Computed values

## ordered CaBr₃.₅Cl₀.₅ (P1)
PBEsol results
average ε∞: 5.277
long-wavelength index of refraction (isotropic average): 2.297

## As2 Sb1 Sc6 Se3 (C2/m)
HSE06 results
DOS near EF (about ±0.4 eV): 0.349 states/eV per atom
GH: 56.36 GPa
aggregate Young's modulus Y (VRH): 139.3 GPa
isotropic Poisson ratio (VRH): 0.236
polycrystalline longitudinal sound velocity: 5.646 km s⁻¹
isotropic aggregate VS: 3.318 km s⁻¹

## ordered In₀.₂Al₀.₈Sb₀.₂As₀.₈ (Imm2)
MACE-MPA-0 (machine-learned potential) results
GH: 28.15 GPa
aggregate Young's modulus Y (VRH): 73.91 GPa
isotropic Poisson ratio (VRH): 0.313
estimated Vickers hardness (empirical correlation): 4.251 GPa
polycrystalline longitudinal sound velocity: 4.982 km s⁻¹
isotropic aggregate VS: 2.600 km s⁻¹

## ordered Cs₀.₅Rb₀.₅MgAs (P4mm)
r2SCAN results
remark: without LO-TO splitting
highest-frequency Γ mode without LO–TO splitting: 291 cm⁻¹

## BSi2As (I-42d), at 3 GPa
r2SCAN+D4 results
V/N: 15.7 Å³ per atom

## bronze-phase TiO₂
HSE06 results
calculated Eg: 4.35 eV
expt.: band gap 3.0 eV (TiO2 (B), n-type)

## O4 Pt1 Sn1 (I4₁md)
r2SCAN results
remark: doubtful: two programs disagree under PBEsol
calculated density: 9.101 g/cm3

## As2 La1 Li3 (P3̄m1)
PET-MAD-S 1.6+D3(BJ) (machine-learned potential) results
V/N: 18.7 Å³ per atom

## ordered Si₀.₅Ge₀.₅O₂ (P222₁), 2:2 superlattice
r2SCAN results
mean separation ⟨d⟩ between germanium and its 4 closest neighbors: 1.738 Å

## Mo1 Re1 S6 Ti1 (Cm), pressure: 1.5 GPa
rVV10 results
DOS near EF (about ±0.2 eV): 0.204 states/eV per atom

## Al1 Hf1 Mg1 N4 Sc1 (P2/m)
RPA@r2SCAN results
E_f: -1.57 eV/atom

## At3 In1 (C2/m)
rVV10 results
orientationally averaged effective hole mass (harmonic average): 0.991 m_0